Simulation summary

Formula, Symmetry, Functional, Energy of mixing from CsMg2Hg2As3 and RbMg2Hg2As3 in the Pmmm structure [meV/atom]
CsRbMg4Hg4As6, "Fmmm, orthorhombic", SG4, 0.649